zinc blende aluminium arsenide, diffusion of interstitial Zn, charge state +2 by HSE06 -> migration barrier in all three dimensions 0.60 eV
zircon-type hafnium orthosilicate, vacancy-assisted diffusion of substitutional N on O sites, charge state -1 by r2SCAN (remark: At the highest saddle the closed shell isn't the lowest electronic state) -> migration barrier along [0 1 0] 4.04 eV, highest solute-jump saddle-point energy Esp 4.04 eV, upper bound on the 3D migration barrier 4.21 eV